Computed values

r2SCAN+rVV10 on rev-vdW-DF2 geometries gives an ordered monolayer of the carboxylic acid C7H6O2 (R-COOH → RCOO* + ½ H2, R = phenyl) on bare Mo(110) (4.77 molecules per nm², 2 per cell) (remark: not checked against measurements) a work function of the bare surface of 4.76 eV. rev-vdW-DF2 gives an ordered monolayer of the phosphonic acid C8H19O3P (R-PO(OH)2 → RPO3* + H2, R = octyl) on clean Cu(111) (5.21 molecules per square nanometre, with 2 in the computational cell) (remark: not checked against measurements) a work function of the bare surface of 5.07 eV.